Task: estimate the r2SCAN result for TiTa3V8 (P3m1).
Answer: plasma frequency 2.36 eV, rms Fermi velocity 1.59 ×10⁵ m/s, resistivity times mean free path 15.4 ×10⁻¹⁶ Ω m², lowest plasma frequency 2.15 eV, highest plasma frequency 2.46 eV and resistivity times mean free path along best axis 13.9 ×10⁻¹⁶ Ω m²

Q: What does r2SCAN with spin–orbit coupling give for LiBiO3 (Pccn)?
A: The valence spin splitting is 0.00 meV, the valence spin splitting coefficient α is 0.00 eV Å, the conduction spin splitting is 0.00 meV and the conduction spin splitting coefficient α is 0.00 eV Å.

Task: estimate the r2SCAN with spin–orbit coupling result for Hf3Fe2Co7 (R-3m).
Answer: magnetic anisotropy constant 0.55 MJ/m³, magnetic anisotropy energy 0.061 meV per magnetic atom, magnetic anisotropy field 1.4 T, magnetic hardness parameter 0.86, bound on the energy product 184 kJ/m³ and spin magnetisation 0.96 T

Q: What does r2SCAN give for Sc3TiFe8 (R3m)?
A: The log moment slope with log volume is 0.85 and the hydrostatic bulk modulus is 135 GPa.

Task: estimate the r2SCAN result for Li2PaWO6 (P-1).
Answer: bulk over shear modulus 2.09, longitudinal sound speed 5.42 km/s, transverse sound speed 2.93 km/s, mean sound speed 3.27 km/s, Debye temperature 429 K and minimum lattice thermal conductivity 1.2 W/(m K)

Task: estimate the r2SCAN result for Ni3CuGe (Cmcm).
Answer: states at the Fermi level 0.50 per eV per atom

Q: What does HSE06 give for LiBiMo2O8 (I-4)?
A: The computed band gap is 3.54 eV.

Q: What does r2SCAN+U give for Ba3CoRu2O9 (Cmcm)?
A: The electrons per atom (filled shells, O 2p) is 5.1 and the band centre from the valence band top (filled shells, O 2p) is -3.02 eV.